Formula; Symmetry; Theory; Remark; Formation energy per atom [eV/atom]
Ni5Ti; No. 12; vdW-DF-cx; doubtful: it includes the strain energy of another functional's geometry; -0.32
Pb3Ge12Si; No. 160; vdW-DF2; doubtful: it includes the strain energy of another functional's geometry; 0.24